{"formula": "GaInZnO4", "sg": "R3m, No. 160", "case": "K at the Zn position, optimal growth conditions for doping, K at -2.23 eV and Zn at -2.18 eV on a chemical-potential scale where the pure elements are 0", "xc": "r2SCAN with HSE06 band edges", "remark": "not checked against measurements", "E_f(q = +1, EF = E_VBM) [eV]": 3.89, "E_f(q = -1, EF = E_VBM) [eV]": 4.56, "formation energy with the Fermi level at midgap [eV]": 3.04}
{"formula": "V_O–2H complex near the interface of a-Al2O3 on a-InGaZn4O7", "case": "6.4 Å into the a-InGaZn4O7 from interface 1", "xc": "r2SCAN", "remark": "one site in one model; shallow levels aren't counted; the passivant doesn't stay bonded at the defect; a nearby site is lower; a lower state of another sort isn't counted; includes a wider rearrangement of the stack", "stable charge state at the a-InGaZn4O7 VBM [e]": 4, "thermodynamically stable charge state for EF at the a-InGaZn4O7 CBM [e]": 2}
{"formula": "the gas-phase dissociation MoH(CO) → MoH + CO", "xc": "ωB97M-V//ωB97X-D3(BJ)", "remark": "not checked against measurements", "bond dissociation energy at 0 K [eV]": 0.84}
{"formula": "a-SiO2 (4.1 OH/nm²)", "case": "reaction WF6 → WF5* + F* at a full inhibitor layer of (dimethylamino)trimethylsilane (bound by SiMe3(NMe2) + H* → SiC3H9* + C2H7N; 2.8 per nm²), surface cell area 1.45 nm², p = 10 Pa", "xc": "transition-state theory on HSE06-D3(BJ)//r2SCAN+rVV10", "remark": "not checked against measurements; from a constrained structure, not a true saddle; includes a rearrangement of the surface; one patch of a glass that a learned potential made; the slab has a lower form; with estimated vibrations", "decadic logarithm of the rate coefficient in s⁻¹ for reaction out of the adsorbed state at 400 °C": 2.7}
{"formula": "Al(CH3)3Br on the Al-terminated (110) surface of Al3Ti", "xc": "optB88-vdW//rev-vdW-DF2", "remark": "the same calculation in rev-vdW-DF2 missed its lab check", "E_form using solid Al and HBr, CH4 and H2 gases as references [eV]": -0.51}
{"formula": "CH3OH* → CH3* + OH* on the Sc/Si-terminated ScSi(010) surface (lattice parameters c < a < b)", "xc": "rev-vdW-DF2", "remark": "not checked against measurements; the program warned about an electronic state", "ΔE_rxn (species adsorbed separately) [eV]": -1.90}
{"formula": "Mg_Al defect 2.4 Å below the Al(111) surface", "xc": "rev-vdW-DF2", "remark": "this method missed its lab check on pure metals", "Mg-for-Al substitution energy vs. solid magnesium and aluminum [eV]": 0.09, "segregation energy relative to the equivalent site 4.7 Å below the surface (negative if this site is favored) [eV]": 0.03}
{"formula": "gas-phase ion-pair formation e⁻ + SnMe2Et → SnMeEt⁺ + CH3⁻ + e⁻", "xc": "PBE0-D3(BJ)//ωB97X-D3(BJ)", "remark": "not checked against measurements", "0 K thermochemical threshold energy [eV]": 9.16}
{"formula": "rutile TiO2 supercell (8 formula units) with 3 Ga and 3 Ta substituting for Ti atoms", "case": "one quasi-random cell, stress-free, space group Imm2, the ideal rutile cell's axes a ≤ b, single domain at 0 K and fixed strain", "xc": "LDA", "remark": "the same calculation in r2SCAN+rVV10 missed its lab check; undoped rutile TiO2 comes out much too soft", "b-axis large-signal dielectric constant κ for a ±1 MV/cm field swing": 50.6, "induced polarization ΔP along b at E = 1 MV/cm [μC/cm2]": 4.39, "stored energy density at 1 MV/cm along the b axis [J/cm³]": 2.18}
{"formula": "pyridine adsorbed on Ru(0001), with a quarter layer of O in hcp hollows (2×2)", "case": "non-dissociative adsorption, θ = 0.99 nm⁻²", "xc": "r2SCAN+rVV10", "shortest N-Ru bond length between adsorbate and surface [Å]": 2.21, "largest Δd(C-N) on adsorption [Å]": 0.013}
{"formula": "otherwise H-terminated Si(001)-(2×1)", "case": "reaction I* + H* → HI(g) (recombinative desorption) at the two atoms of one dimer (Ge-I and Ge-H), in-plane supercell area 2.36 nm²", "xc": "rev-vdW-DF2//r2SCAN+rVV10", "remark": "not checked against measurements", "reaction energy to the separated products [eV]": 2.19}
{"formula": "NH2/NH-terminated β-Si3N4(0001) (6.0 NH2 nm⁻², 6.0 NH nm⁻²)", "case": "band of the scissor of NH2 bonded to Si (3 modes per cell) at the reacting site before the step N-H* + Si(nPr)Cl3 → N-Si(nPr)Cl2* + HCl, 1.5 nm² per periodic cell", "xc": "r2SCAN+rVV10", "remark": "such values missed their lab check in r2SCAN+rVV10", "ω_harm (lowest mode of the band) [cm^-1]": 1524, "maximum harmonic wavenumber among the band's modes [cm^-1]": 1532, "harmonic frequency ω seen with the IR field perpendicular to the surface plane [cm^-1]": 1531, "harmonic vibrational frequency (E ∥ surface) [cm^-1]": 1524}
{"formula": "amorphous Ta2O5 with 4.7 OH per nm²", "case": "reaction O-H* + MoO2Br2 → O-MoO2Br* + HBr, 1.27 nm² cell, gas at 10 Pa", "xc": "transition-state theory on r2SCAN+rVV10", "remark": "this method missed its lab check on sticking probabilities; a lower path may exist; includes a surface proton's move; one patch of a glass that a learned potential made; the product isn't quite the equation's; the slab has a lower form; with estimated vibrations", "lg(r_net / s⁻¹) per site, competing pathways excluded, T = 150 °C": 4.2, "lg(r_net / s⁻¹) per site, competing pathways excluded, T = 250 °C": 4.1, "lg(r_net / s⁻¹) per site, competing pathways excluded, T = 350 °C": 4.1, "lg(r_net / s⁻¹) per site, competing pathways excluded, T = 450 °C": 4.0}
{"formula": "aqueous species AgCl3²⁻", "case": "trigonal planar, singlet", "xc": "ωB97M-V/SMD//B3LYP-D4 with no outer waters", "WBO(Ag–Cl)": 0.21}
{"formula": "amorphous In2O3", "case": "72 In atoms, undefected host, quenched structure no. 1", "xc": "HSE06 on r2SCAN geometries", "remark": "such values missed their lab check, which had only other elements; a learned potential made the glass", "absolute indium-115 quadrupolar coupling C_Q averaged over all indium atoms [MHz]": 209, "⟨abs(C_Q)⟩ of ¹¹⁵In over the 35 sites with 5 In–O bonds each [MHz]": 226, "⟨abs(C_Q)⟩ of ¹¹⁵In over the 35 sites with 6 In–O bonds each [MHz]": 194}
{"formula": "splitting of SiCl3N(CH3)2* into N(CH3)2* and SiCl3* on the tetragonal MoSi2(112) surface with silicon as the outermost layer", "xc": "rev-vdW-DF2", "remark": "not checked against measurements", "ΔE_rxn (species adsorbed separately) [eV]": -0.83}